First-principles data

## gaseous Ca(O2CH)2⁻, doublet, anion of: bis(formato)calcium
ωB97X-D3(BJ) results
smallest calcium–oxygen internuclear separation (central atom to ligand): 2.365 Å
center-to-ligand d_max(Ca–O): 2.379 Å
smallest ∠(O–Ca–O): 56 deg
widest angle at calcium between two Ca–O bonds: 137 deg